Simulation summary

Ba$_4$Pd$_2$ZrO$_8$ in Immm, No. 71 by HSE06 -> magnetic moment 0.00 μB/atom
HfNb$_2$Te$_9$ in P2$_1$/m, No. 11 by optB86b-vdW -> density 7.58 g/cm³, E$_{compound}$ − E$_{competing}$ phases 40 meV per atom, Fermi-level density of states 0.34 per eV per atom
HfNi$_6$Si$_4$ in P$\bar{6}$m2, No. 187 by r²SCAN -> mean formation energy of a set of vacancies 1.29 eV
K2Au2TiTe4 in C222 by r²SCAN+rVV10 -> density 6.13 g/cm³, E$_{compound}$ − E$_{competing}$ phases -2 meV per atom, E$_{coh}$ 3.48 eV atom⁻¹
Hf$_3$Te$_4$ in P6$_3$/m, No. 176 by r²SCAN+rVV10 -> mean atomic volume 28.8 Å^3/atom
BiCu$_6$O$_8$ in R$\bar{3}$, No. 148 by r²SCAN -> mean atomic volume 11.2 Å^3/atom
CaPbS$_2$ in R$\bar{3}$m, No. 166, (0001) facet by r²SCAN+rVV10 -> specific surface energy 0.54 J m⁻²
MnFeGe in P$\bar{3}$m1, No. 164 by r²SCAN -> maximum local magnetic moment 3.74 μ_B, net magnetization 0.50 T, abs(P(E$_F$)) 23 %, energy gain of the FM state over the most stable alternative spin configuration -26 meV per magnetic atom
Mg3MoO6 in R-3 by r²SCAN -> mean atomic volume 10.8 Å^3/atom
Ca$_2$Ni$_9$Zn$_8$ in R$\bar{3}$m, No. 166 by r²SCAN -> modulus of rigidity 57 GPa, modulus of elasticity 148 GPa
Be$_7$C$_2$N$_2$ in Fd$\bar{3}$m, No. 227 by r²SCAN -> formation energy per atom -0.61 eV atom⁻¹
LiScHf$_2$S$_6$ in P$\bar{3}$1m, No. 162 by r²SCAN -> magnetic moment 0.00 μB/atom
RbY$_3$F$_{10}$ in Fm$\bar{3}$m, No. 225 by r²SCAN+rVV10 -> bulk elastic modulus 99 GPa
Ac$_2$NiPdIn in Pmc2$_1$, No. 26 by r²SCAN -> mean atomic volume 26.0 Å^3/atom
BaCuGa in C2/m by r²SCAN -> formation energy per atom -0.31 eV atom⁻¹
CuBe$_2$InTe$_4$ in I$\bar{4}$2m, No. 121, (1 1 0) facet by r²SCAN+rVV10 -> specific surface energy 0.50 J m⁻²
BeGaSiN3 in Cc by HSE06 -> mean atomic volume 9.2 Å^3/atom
NiPt$_3$ in R$\bar{3}$m, No. 166, (0001) facet, slab: large by RPBE -> DFT-RPBE ΔΔE_ads(H − O) -2.26 eV
CsTaN$_2$ in I$\bar{4}$2d, No. 122, (1 0 0) facet by r²SCAN -> VBM depth below vacuum 2.83 eV
BaMgO$_2$ in P3$_1$21, No. 152 by r²SCAN+rVV10 -> bulk elastic modulus 89 GPa
TiNbSnB$_3$ in P$\bar{6}$m2, No. 187 by r²SCAN -> mean atomic volume 11.9 Å^3/atom
Hf4V2O13 in C2/c by HSE06 -> calculated minimum direct band gap 3.67 eV
CaIr$_2$Si$_2$ in P4/nmm, No. 129, (1 0 1) facet by r²SCAN -> work function Φ 3.46 eV
Cs$_4$SnTe$_2$Se$_2$ in Pnma, No. 62 by r²SCAN -> mean atomic volume 47.5 Å^3/atom